Relaxed structures from a DFT study of a Ge dangling bond (backed by three Ge) near the interface of Al2O3 on Ge(001)

They can include metastable forms and reference structures, such as a clean host or a free molecule. Learned potentials proposed many of the starting structures, and made any amorphous part.

A reaction's end (Al52ClGe96H4O90, net moment 1 μB), relaxed in r2SCAN:
243
Lattice="11.3521 0 0 0 11.3521 0 0.9681 0.4424 29.8057" pbc="T T T"
O 8.489 8.735 0.084
Ge 4.926 10.53 0.406
Ge 4.08 4.205 0.479
Ge 10.679 4.862 0.561
Ge 1.9 1.787 0.683
Ge 7.356 1.37 0.782
Ge 1.099 6.578 0.808
Ge 7.401 7.427 0.785
Ge 9.853 9.667 0.863
Ge 5.874 3.014 1.853
Ge 5.776 8.768 1.944
Ge 3.292 0.229 1.951
Ge 0.203 3.017 1.959
Ge 8.828 5.796 1.96
Ge 3.003 5.747 2.056
Ge 0.208 8.46 2.09
Ge 8.776 0.043 2.191
Ge 7.317 4.413 3.32
Ge 1.719 10.079 3.27
Ge 10.22 1.562 3.434
Ge 4.443 7.253 3.361
Ge 4.59 1.597 3.474
Ge 1.681 4.283 3.506
Ge 7.275 9.99 3.508
Ge 10.137 7.163 3.567
Ge 0.323 0.123 4.792
Ge 8.724 2.968 4.796
Ge 5.92 5.846 4.772
Ge 3.045 8.654 4.8
Ge 5.949 0.137 4.892
Ge 3.128 2.931 4.91
Ge 0.25 5.73 4.888
Ge 8.732 8.622 4.923
Ge 4.485 10.056 6.24
Ge 10.21 10.076 6.238
Ge 1.698 1.511 6.296
Ge 7.367 1.552 6.289
Ge 10.157 4.347 6.267
Ge 4.537 4.415 6.25
Ge 1.655 7.218 6.255
Ge 7.319 7.198 6.297
Ge 8.807 0.137 7.684
Ge 11.594 2.945 7.675
Ge 5.937 2.983 7.682
Ge 3.102 5.815 7.666
Ge 8.768 5.782 7.686
Ge 11.591 8.635 7.673
Ge 5.907 8.654 7.672
Ge 3.109 11.449 7.701
Ge 4.527 1.541 9.109
Ge 10.208 1.546 9.122
Ge 1.675 4.383 9.087
Ge 7.374 4.37 9.105
Ge 4.506 7.235 9.088
Ge 10.177 7.212 9.117
Ge 1.669 10.043 9.084
Ge 7.356 10.064 9.091
Ge 5.982 0.157 10.54
Ge 3.06 2.928 10.514
Ge 8.78 2.954 10.532
Ge 5.958 5.822 10.463
Ge 11.626 5.806 10.538
Ge 3.073 8.634 10.494
Ge 8.756 8.641 10.531
Ge 11.646 11.482 10.501
Ge 4.533 4.389 11.816
Ge 10.229 4.338 11.947
Ge 4.486 10.072 11.869
Ge 10.202 10.106 11.887
Ge 1.661 1.513 12.007
Ge 7.413 1.557 12.015
Ge 7.323 7.208 11.954
Ge 1.677 7.265 11.97
Ge 5.913 3.043 13.303
Ge 3.154 5.775 13.254
Ge 8.807 5.776 13.318
Ge 5.848 8.667 13.303
Ge 11.606 8.763 13.351
Ge 3.122 11.428 13.392
Ge 8.927 11.51 13.418
Ge 11.533 2.862 13.459
Ge 1.785 4.311 14.64
Ge 7.333 10.087 14.609
Ge 4.638 1.49 14.721
Ge 10.177 7.3 14.68
Ge 7.435 4.32 14.771
Ge 4.457 7.202 14.753
Ge 1.624 10.152 14.919
Ge 10.111 1.623 15.152
Ge 11.75 5.879 15.835
Ge 6.436 0.495 15.985
Ge 6.252 6.06 15.986
Ge 8.55 8.576 16.026
Ge 3.101 2.793 16.099
Ge 2.765 8.359 16.152
Ge 7.924 2.475 16.377
Ge 0.56 0.446 16.569
O 7.464 7.235 16.669
O 1.483 7.059 16.823
H 11.027 5.189 17.004
O 1.763 1.913 17.086
O 6.383 3.143 17.369
O 9.11 9.497 17.371
H 5.919 11.541 17.38
O 3.59 9.129 17.451
O 3.584 3.548 17.639
O 5.77 5.853 17.715
O 8.71 2.326 18.059
O 11.705 11.01 18.089
O 6.484 9.158 18.185
Al 5.252 4.225 18.393
Al 6.603 7.352 18.546
Al 1.843 3.151 18.575
Al 1 6.762 18.594
Al 4.789 9.182 18.677
O 1.695 5.092 18.808
Al 7.062 2.42 18.983
O 11.413 3.064 18.985
Al 8.361 9.373 18.985
O 5.791 1.282 19.207
O 1.283 8.336 19.18
O 10.761 6.209 19.336
O 8.146 7.578 19.389
Al 11.707 9.787 19.387
Al 9.874 2.219 19.547
O 5.063 7.686 19.568
O 6.614 3.963 19.718
O 4.37 4.768 19.824
O 10.073 9.165 19.831
O 4.465 10.407 19.907
Al 11.207 4.582 20.045
O 7.722 10.661 20.036
O 2.492 3.01 20.226
Al 6.037 11.294 20.203
Al 2.717 4.93 20.334
Al 9.798 7.439 20.329
O 8.116 1.895 20.356
O 10.267 0.703 20.574
O 9.779 3.74 20.697
O 1.366 10.711 20.692
Al 5.634 4.421 21.133
O 2.972 6.582 21.075
Al 3.107 10.495 21.073
O 1.074 4.974 21.288
Al 4.543 7.506 21.267
Al 8.53 0.319 21.368
Al 8.42 3.116 21.624
Al 11.631 0.45 21.665
O 5.67 6.125 21.676
O 11.195 7.394 21.721
O 8.801 6.965 21.815
Al 2.739 2.397 21.877
Al 1.421 6.624 21.932
O 3.473 0.662 22.008
O 3.521 9.011 21.985
O 6.3 11.542 21.972
O 4.569 3.29 22.053
O 6.269 8.512 22.085
O 0.99 1.895 22.344
O 7.255 4.194 22.337
Al 7.09 6.971 22.266
O 8.814 1.675 22.602
O 8.512 10.33 22.681
Al 4.942 0.616 23.045
Al 10.067 7.098 23.055
Al 6.778 9.846 23.118
O 11.3 10.899 23.174
O 2.591 3.262 23.513
O 1.778 6.713 23.589
Al 3.862 9.098 23.737
Al 4.317 3.456 23.807
O 5.138 10.389 23.846
O 7.396 6.425 23.928
Al 9.783 10.247 23.961
Al 0.927 2.688 24.08
Al 7.137 4.563 24.104
O 10.464 5.783 24.211
O 10.024 8.457 24.174
O 4.851 1.829 24.311
Al 8.873 1.849 24.321
O 4.473 7.62 24.3
O 10.346 2.871 24.449
O 5.311 4.77 24.499
O 7.391 2.777 24.63
O 2.619 10.043 24.647
Al 1.073 10.934 24.587
Al 0.853 5.929 24.736
O 7.132 9.081 24.842
O 9.065 11.558 24.993
O 1.369 1.25 25.102
O 0.903 4.246 25.238
Al 10.028 4.404 25.387
Al 4.825 6.331 25.353
Al 7.602 7.407 25.374
O 8.26 4.738 25.6
O 11.251 10.054 25.598
Al 10.699 8.237 25.928
Al 5.245 1.493 26.051
O 12.018 6.992 26.144
O 6.614 11.714 26.161
Al 6.442 9.963 26.267
Al 7.386 3.338 26.437
O 6.266 6.799 26.433
O 9.017 7.609 26.392
Al 3.273 10.171 26.372
O 3.779 0.607 26.495
O 3.557 5.906 26.501
Al 8.419 11.655 26.712
Al 2.202 1.468 26.834
O 5.725 2.977 26.829
O 2.816 3.16 26.827
O 8.577 2.121 26.873
Al 1 3.855 27.03
O 2.76 8.55 27.001
O 4.899 9.598 26.956
O 10.501 4.011 27.073
O 1.725 10.966 27.238
Al 2.137 6.877 27.261
O 7.936 9.964 27.316
Al 11.291 10.523 27.428
O 11.997 2.16 27.525
Al 10.223 2.212 27.636
O 10.68 8.875 27.648
O 10.024 11.725 27.584
Al 3.571 4.493 27.709
Al 8.945 8.627 27.922
O 1.766 5.144 27.991
Al 6.291 6.663 28.236
Al 3.945 8.611 28.44
Cl 7.776 4.697 28.542
O 5.056 5.278 28.597
H 5.525 10.59 28.805
O 7.922 7.481 28.88
O 2.635 7.321 28.985
Al 2.139 10.947 29.008
O 2.544 1.269 29.07
O 5.355 7.841 29.066
H 9.273 3.513 29.272
O 11.772 10.692 29.296
O 9.585 2.589 29.408
O 3.346 9.887 29.504
O 3.735 3.573 29.632
O 7.281 0.707 29.702

A reaction's end (Al52ClGe96H4O90, net moment 1 μB), relaxed in r2SCAN:
243
Lattice="11.3521 0 0 0 11.3521 0 0.9681 0.4424 29.8057" pbc="T T T"
O 8.542 8.764 0.092
Ge 5.021 10.579 0.44
Ge 2.103 1.95 0.506
Ge 4.394 4.227 0.519
Ge 7.498 1.431 0.665
Ge 7.478 7.473 0.845
Ge 10.63 5.032 0.933
Ge 1.145 6.628 0.874
Ge 9.893 9.737 0.869
Ge 3.372 0.335 1.917
Ge 0.3 3.01 1.862
Ge 6.008 2.952 1.925
Ge 3.116 5.772 1.983
Ge 5.854 8.826 1.999
Ge 0.254 8.539 2.107
Ge 8.779 0.085 2.189
Ge 8.826 5.934 2.254
Ge 1.766 10.17 3.251
Ge 10.282 1.58 3.389
Ge 1.737 4.334 3.443
Ge 7.324 4.428 3.426
Ge 4.493 7.289 3.361
Ge 4.648 1.631 3.512
Ge 7.34 10.044 3.56
Ge 10.208 7.328 3.698
Ge 0.365 0.178 4.799
Ge 8.809 2.997 4.805
Ge 5.929 5.885 4.824
Ge 3.09 8.714 4.78
Ge 5.985 0.168 4.929
Ge 3.151 2.983 4.901
Ge 0.32 5.783 4.887
Ge 8.767 8.72 5.027
Ge 1.739 1.558 6.302
Ge 7.421 1.592 6.298
Ge 10.222 4.392 6.269
Ge 4.543 4.457 6.275
Ge 7.351 7.233 6.33
Ge 1.707 7.273 6.257
Ge 4.525 10.082 6.259
Ge 10.259 10.163 6.292
Ge 3.143 0.131 7.705
Ge 8.841 0.197 7.727
Ge 0.284 2.985 7.688
Ge 5.971 3.02 7.68
Ge 8.811 5.81 7.693
Ge 3.127 5.863 7.69
Ge 0.277 8.675 7.683
Ge 5.937 8.683 7.7
Ge 4.563 1.572 9.11
Ge 10.243 1.6 9.147
Ge 1.703 4.423 9.104
Ge 7.406 4.401 9.109
Ge 10.21 7.246 9.123
Ge 4.535 7.268 9.113
Ge 1.704 10.079 9.093
Ge 7.386 10.099 9.107
Ge 6.006 0.184 10.55
Ge 11.673 0.159 10.507
Ge 3.091 2.957 10.517
Ge 8.801 2.99 10.549
Ge 5.987 5.846 10.472
Ge 11.646 5.835 10.549
Ge 3.096 8.665 10.507
Ge 8.782 8.667 10.539
Ge 4.561 4.411 11.822
Ge 4.508 10.098 11.876
Ge 10.226 10.133 11.889
Ge 1.686 1.538 12.009
Ge 7.435 1.58 12.022
Ge 10.248 4.369 11.958
Ge 7.347 7.231 11.96
Ge 1.697 7.29 11.977
Ge 5.93 3.056 13.31
Ge 3.171 5.791 13.254
Ge 8.822 5.796 13.329
Ge 5.863 8.684 13.305
Ge 11.619 8.782 13.352
Ge 3.138 11.446 13.396
Ge 8.946 11.528 13.421
Ge 11.548 2.877 13.458
Ge 1.801 4.321 14.634
Ge 7.351 10.099 14.604
Ge 4.651 1.502 14.725
Ge 10.192 7.319 14.684
Ge 7.45 4.331 14.775
Ge 4.469 7.219 14.753
Ge 1.637 10.164 14.917
Ge 10.121 1.638 15.154
Ge 11.759 5.884 15.823
Ge 6.446 0.499 15.982
Ge 6.257 6.065 15.979
Ge 8.555 8.582 16.025
Ge 3.105 2.797 16.096
Ge 2.764 8.362 16.15
Ge 7.923 2.481 16.376
Ge 0.561 0.443 16.563
O 7.47 7.237 16.663
O 1.489 7.056 16.82
H 11.03 5.194 16.99
O 1.761 1.915 17.078
O 6.371 3.136 17.368
O 9.099 9.507 17.374
H 5.936 11.536 17.377
O 3.571 9.132 17.459
O 3.581 3.551 17.634
O 5.773 5.848 17.707
O 8.697 2.321 18.056
O 11.705 10.996 18.077
O 6.471 9.147 18.176
Al 5.243 4.224 18.387
Al 6.596 7.344 18.536
Al 1.826 3.143 18.563
Al 0.984 6.743 18.585
Al 4.779 9.169 18.674
O 1.681 5.076 18.797
Al 7.042 2.408 18.978
O 11.396 3.049 18.98
Al 8.347 9.365 18.981
O 5.768 1.272 19.209
O 1.264 8.313 19.179
O 10.742 6.192 19.328
O 8.135 7.57 19.38
Al 11.692 9.766 19.37
Al 9.853 2.205 19.541
O 5.055 7.67 19.56
O 6.602 3.953 19.718
O 4.359 4.767 19.817
O 10.058 9.153 19.825
O 4.448 10.386 19.91
Al 11.184 4.564 20.039
O 7.694 10.645 20.035
O 2.487 2.996 20.207
Al 6.011 11.283 20.206
O 8.095 1.879 20.346
Al 2.702 4.911 20.324
Al 9.778 7.425 20.322
O 10.239 0.681 20.557
O 9.759 3.719 20.695
O 1.35 10.681 20.679
Al 5.617 4.412 21.128
O 2.949 6.564 21.066
Al 3.088 10.459 21.071
Al 4.522 7.481 21.25
O 1.054 4.955 21.276
Al 8.513 11.648 21.357
Al 11.604 0.414 21.638
Al 8.394 3.098 21.619
O 5.646 6.11 21.686
O 11.164 7.374 21.712
O 8.768 6.957 21.809
Al 2.721 2.367 21.851
Al 1.394 6.606 21.918
O 3.445 0.632 21.999
O 4.562 3.28 22.044
O 3.506 8.973 21.985
O 6.261 11.508 21.979
O 6.234 8.494 22.102
O 0.961 1.868 22.293
O 7.248 4.192 22.344
Al 7.064 6.959 22.281
O 8.751 1.643 22.591
O 8.487 10.305 22.67
Al 4.903 0.582 23.048
Al 10.034 7.086 23.046
Al 6.753 9.84 23.114
O 11.257 10.852 23.134
O 2.568 3.224 23.47
O 1.731 6.697 23.578
Al 3.847 9.043 23.739
Al 4.288 3.444 23.795
O 5.102 10.358 23.855
Al 0.885 2.662 24.013
O 7.373 6.428 23.951
Al 9.745 10.223 23.967
Al 7.107 4.554 24.109
O 10.403 5.76 24.195
O 9.983 8.426 24.184
O 4.821 1.813 24.292
Al 8.822 1.819 24.308
O 10.287 2.855 24.364
O 4.44 7.587 24.382
O 5.293 4.76 24.511
Al 1.041 10.87 24.528
O 7.339 2.754 24.633
O 2.578 9.972 24.626
Al 12.144 5.899 24.707
O 7.129 9.097 24.844
O 1.309 1.193 25.015
O 9.01 11.537 24.989
O 0.878 4.207 25.15
Al 9.956 4.356 25.331
Al 4.906 6.325 25.426
Al 7.655 7.443 25.373
O 8.197 4.716 25.625
O 11.221 10.038 25.57
Al 10.725 8.226 25.948
Al 5.168 1.461 26.031
O 12.022 6.936 26.138
O 6.558 11.711 26.184
Al 6.408 9.954 26.279
O 3.728 0.528 26.416
Al 7.304 3.294 26.428
O 9.047 7.618 26.43
Al 3.243 10.09 26.35
O 6.344 6.87 26.477
O 2.777 3.035 26.587
Al 2.13 1.386 26.696
O 3.797 5.837 26.715
Al 8.382 11.654 26.725
O 5.578 3 26.81
O 8.499 2.105 26.901
Al 0.939 3.773 26.93
O 10.47 3.923 26.957
O 2.756 8.447 26.962
O 4.874 9.56 26.981
O 1.71 10.929 27.218
Al 2.138 6.76 27.289
O 7.906 9.948 27.33
Al 11.274 10.559 27.418
O 11.975 2.098 27.488
Al 3.544 4.255 27.538
O 9.983 11.712 27.559
Al 10.153 2.229 27.73
O 10.714 8.906 27.652
O 1.832 4.995 27.854
Al 8.988 8.665 27.951
H 7.208 4.295 28.11
Al 6.383 6.863 28.277
Al 3.849 8.582 28.437
O 6.292 5.211 28.918
Cl 10.521 5.889 28.912
O 7.942 7.535 28.927
H 5.531 10.522 28.901
O 2.673 1.334 28.991
O 2.496 7.306 28.993
Al 2.147 11.03 28.985
O 5.186 7.728 29.099
O 11.778 10.809 29.299
O 9.645 2.564 29.412
O 4.012 3.748 29.356
O 3.279 9.886 29.469
O 7.304 0.767 29.676

A reaction's end (Al52ClGe96H4O90, net moment 1 μB), relaxed in r2SCAN:
243
Lattice="11.3521 0 0 0 11.3521 0 0.9681 0.4424 29.8057" pbc="T T T"
O 8.536 8.748 0.092
Ge 5.023 10.581 0.449
Ge 2.112 1.95 0.5
Ge 4.447 4.215 0.478
Ge 7.493 1.44 0.703
H 7.929 4.551 0.67
Ge 7.423 7.475 0.805
Ge 10.735 5.099 0.938
Ge 1.239 6.688 0.907
Ge 9.887 9.717 0.866
Ge 8.48 5.499 1.785
Ge 3.35 0.309 1.91
Ge 0.314 3.009 1.856
Ge 5.978 2.924 1.983
Ge 3.177 5.743 1.983
Ge 5.854 8.835 2.011
Ge 0.242 8.531 2.125
Ge 8.786 0.069 2.194
Ge 1.753 10.164 3.254
Ge 10.282 1.579 3.387
Ge 1.771 4.307 3.433
Ge 4.507 7.279 3.373
Ge 4.62 1.577 3.52
Ge 7.261 4.379 3.531
Ge 10.189 7.203 3.599
Ge 7.348 10.028 3.564
Ge 0.36 0.168 4.8
Ge 8.805 2.968 4.833
Ge 3.081 8.697 4.775
Ge 5.981 0.135 4.935
Ge 3.151 2.948 4.909
Ge 0.322 5.735 4.854
Ge 5.912 5.884 4.877
Ge 8.769 8.63 4.964
Ge 1.691 7.248 6.237
Ge 10.251 10.106 6.249
Ge 1.732 1.54 6.313
Ge 7.413 1.559 6.308
Ge 4.528 4.429 6.292
Ge 10.23 4.368 6.272
Ge 7.356 7.22 6.349
Ge 4.519 10.055 6.264
Ge 8.837 0.146 7.711
Ge 0.283 2.965 7.699
Ge 5.97 2.998 7.687
Ge 3.108 5.838 7.69
Ge 8.818 5.788 7.696
Ge 0.273 8.65 7.67
Ge 5.937 8.668 7.711
Ge 3.142 11.463 7.707
Ge 4.561 1.553 9.115
Ge 10.237 1.563 9.135
Ge 1.696 4.404 9.115
Ge 7.409 4.381 9.11
Ge 4.53 7.243 9.108
Ge 10.211 7.229 9.124
Ge 1.7 10.056 9.087
Ge 7.383 10.08 9.117
Ge 3.091 2.941 10.521
Ge 8.803 2.964 10.543
Ge 5.987 5.829 10.47
Ge 3.096 8.646 10.503
Ge 8.782 8.647 10.542
Ge 11.673 11.491 10.504
Ge 6.006 0.171 10.556
Ge 11.645 5.821 10.556
Ge 4.562 4.396 11.824
Ge 4.507 10.082 11.876
Ge 10.228 10.116 11.89
Ge 1.685 1.522 12.007
Ge 7.436 1.567 12.026
Ge 10.246 4.35 11.956
Ge 7.346 7.215 11.961
Ge 1.699 7.277 11.98
Ge 5.933 3.047 13.312
Ge 3.176 5.781 13.255
Ge 8.823 5.782 13.328
Ge 5.866 8.673 13.305
Ge 11.623 8.77 13.356
Ge 3.139 11.435 13.395
Ge 8.95 11.515 13.42
Ge 11.552 2.866 13.457
Ge 1.803 4.314 14.634
Ge 7.353 10.091 14.605
Ge 4.653 1.493 14.724
Ge 10.193 7.307 14.684
Ge 7.449 4.328 14.776
Ge 4.471 7.212 14.754
Ge 1.639 10.158 14.919
Ge 10.124 1.63 15.15
Ge 11.764 5.88 15.826
Ge 6.451 0.495 15.982
Ge 6.26 6.063 15.984
Ge 8.56 8.577 16.026
Ge 3.111 2.794 16.095
Ge 2.773 8.362 16.151
Ge 7.931 2.478 16.367
Ge 0.567 0.443 16.562
O 7.471 7.237 16.67
O 1.492 7.059 16.82
H 11.04 5.188 16.994
O 1.77 1.911 17.079
O 6.374 3.139 17.368
O 9.106 9.503 17.375
H 5.944 11.532 17.377
O 3.582 9.131 17.461
O 3.584 3.552 17.635
O 5.775 5.851 17.712
O 8.704 2.327 18.047
O 11.708 11 18.078
O 6.478 9.152 18.183
Al 5.248 4.225 18.387
Al 6.601 7.347 18.539
Al 1.839 3.146 18.561
Al 0.993 6.755 18.584
Al 4.786 9.177 18.679
O 1.688 5.085 18.798
Al 7.047 2.411 18.97
O 11.409 3.056 18.97
Al 8.351 9.368 18.982
O 5.774 1.277 19.212
O 1.274 8.325 19.183
O 10.751 6.205 19.324
O 8.14 7.574 19.384
Al 11.699 9.777 19.375
Al 9.865 2.215 19.525
O 5.06 7.677 19.567
O 6.611 3.954 19.723
O 4.366 4.774 19.819
O 10.064 9.16 19.829
O 4.457 10.394 19.916
Al 11.196 4.574 20.025
O 7.703 10.65 20.039
O 2.495 3.004 20.209
Al 6.021 11.293 20.213
O 8.106 1.882 20.333
Al 2.709 4.92 20.323
Al 9.786 7.432 20.324
O 10.259 0.691 20.54
O 9.763 3.735 20.67
O 1.36 10.696 20.681
Al 5.624 4.424 21.129
O 2.955 6.569 21.072
Al 3.097 10.473 21.076
O 1.059 4.959 21.273
Al 4.525 7.492 21.256
Al 8.541 11.658 21.342
Al 11.617 0.438 21.635
Al 8.399 3.117 21.592
O 5.654 6.123 21.691
O 11.169 7.375 21.715
O 8.777 6.967 21.811
Al 2.725 2.384 21.857
Al 1.397 6.606 21.92
O 3.449 0.647 22.008
O 4.57 3.292 22.05
O 3.513 8.986 21.99
O 6.266 11.524 21.986
O 6.248 8.511 22.105
O 0.966 1.891 22.304
O 7.26 4.207 22.337
Al 7.074 6.976 22.278
O 8.801 1.667 22.56
O 8.502 10.334 22.675
Al 4.908 0.6 23.056
Al 10.039 7.096 23.052
Al 6.763 9.865 23.111
O 11.268 10.883 23.134
O 2.574 3.249 23.476
O 1.728 6.693 23.581
Al 3.854 9.061 23.745
Al 4.293 3.461 23.799
O 7.397 6.437 23.949
O 5.108 10.375 23.859
Al 0.897 2.688 24.031
Al 9.762 10.248 23.975
Al 7.113 4.581 24.098
O 10.392 5.775 24.222
O 10.001 8.449 24.174
O 4.825 1.831 24.305
Al 8.859 1.831 24.268
O 10.295 2.886 24.393
O 4.442 7.595 24.372
O 5.305 4.77 24.512
Al 1.051 10.903 24.531
O 7.371 2.755 24.585
O 2.583 9.993 24.631
Al 12.142 5.914 24.722
O 7.135 9.119 24.838
O 1.319 1.221 25.031
O 9.017 11.573 24.993
O 0.887 4.226 25.174
Al 9.942 4.381 25.371
Al 4.901 6.339 25.427
Al 7.645 7.465 25.371
O 11.216 10.074 25.558
O 8.163 4.708 25.67
Al 10.726 8.254 25.936
Al 5.156 1.475 26.048
O 12.029 6.971 26.136
O 6.561 0.388 26.179
Al 7.294 3.246 26.342
Al 6.413 9.98 26.272
O 3.724 0.544 26.435
O 9.048 7.635 26.41
Al 3.239 10.11 26.358
O 6.338 6.879 26.462
O 2.797 3.054 26.611
Al 2.133 1.412 26.729
O 3.789 5.859 26.714
Al 8.382 11.69 26.732
O 5.624 3.004 26.814
O 8.475 2.148 26.966
Al 0.937 3.803 26.951
O 10.465 3.975 27.002
O 2.752 8.473 26.977
O 4.877 9.577 26.965
O 1.7 10.95 27.22
Al 2.135 6.79 27.308
O 7.911 9.981 27.318
Al 11.265 10.592 27.413
O 11.969 2.134 27.501
Al 3.535 4.292 27.566
O 10.695 8.947 27.63
O 9.984 11.755 27.559
Al 10.149 2.266 27.766
O 1.841 5.016 27.87
Al 8.976 8.68 27.931
Al 6.374 6.825 28.269
Al 3.877 8.6 28.432
O 6.28 5.181 28.872
Cl 10.776 6.174 28.863
O 7.924 7.552 28.882
H 5.56 10.516 28.904
O 2.658 1.34 28.982
O 2.548 7.311 29.008
Al 2.14 11.031 28.989
O 5.214 7.75 29.088
O 11.771 10.806 29.301
O 9.645 2.578 29.45
O 4.011 3.748 29.358
O 3.291 9.902 29.462
O 7.303 0.781 29.698
